Calculations on a gain peak (mostly the O-H stretch of OH bonded to Zr) in the infrared difference spectrum (after less before, reacting groups only, field normal to the surface, 20 cm-1 line width) of the step Zr-O-H* + HfCl4 → Zr-O-HfCl3* + HCl (earlier: ZrCl4 binds at O-H and loses Cl as HCl, then H2O replaces the grafted group's Cl with OH, releasing HCl (three times)) on SiO₂(101) (α-cristobalite, 4.9 single silanols/nm²) (cell area 1.6 nm²) with r2SCAN+rVV10 (remark: such values missed their lab check in r2SCAN+rVV10; the product may have lower forms) yield a wave number (harmonic) of 3845 1/cm.